Calculated properties

HSE06 ΔSCF on r²SCAN geometries gives interstitial Cu paired with Zr incorporated on the Si sublattice (Cu_{i}–Zr_{Si}) in quartz (SiO2) (No. 154) (charge +1, atom: Cu with 4 O at 2.03 to 2.14 Å, part of the defect) (remark: such values missed their lab check, which had only other elements) a core-level Cu 2p binding-energy shift (relative to interstitial Cu at charge +1) of -0.35 eV.